{"formula": "the gas-phase dissociation SbOCl3 → SbOCl2 + Cl", "xc": "ωB97M-V//ωB97X-D3(BJ)", "remark": "not checked against measurements", "bond dissociation energy D_0 [eV]": 2.57}
{"formula": "gas-phase dissociation Mo(NtBu)2Cl → Mo(NtBu)Cl + NtBu", "xc": "PBE0-D3(BJ)//ωB97X-D3(BJ)", "remark": "not checked against measurements", "bond dissociation energy D_0 [eV]": 4.28}
{"formula": "gas-phase dissociation SiMe3(OCH2CF3) → SiMe2(OCH2CF3) + CH3", "xc": "B2GP-PLYP-D3(BJ)//ωB97X-D3(BJ)", "remark": "not checked against measurements", "bond dissociation energy D_0 [eV]": 3.90}
{"formula": "gas-phase dissociation SnEt3 → SnEt2 + C2H5", "xc": "ωB97M-V//ωB97X-D3(BJ)", "remark": "not checked against measurements", "bond dissociation energy D_0 [eV]": 1.53}